- Al₃Sc (#221), random distribution of Zr on the Sc sublattice, concentration 12% on the scandium sublattice, 2.9 per 100 sites overall: GGA-PBEsol typical distance from Zr to the nearest Zr 5.13 Å, typical distance from Zr to the nearest Sc 4.06 Å, typical distance from Zr to the nearest Al 2.88 Å, typical distance from Sc to the nearest Sc 4.07 Å, typical distance from Sc to the nearest Al 2.87 Å, typical distance from Al to the nearest Al 2.87 Å
- RuAl (#221), random distribution of Zr on the Al sublattice, concentration 6% on the aluminum sublattice, 2.8 per 100 sites overall: GGA-PBEsol typical distance from Zr to the nearest Zr 4.71 Å, typical distance from Zr to the nearest Al 2.98 Å, typical distance from Zr to the nearest Ru 2.65 Å, typical distance from Al to the nearest Al 2.96 Å, typical distance from Al to the nearest Ru 2.57 Å, typical distance from Ru to the nearest Ru 2.94 Å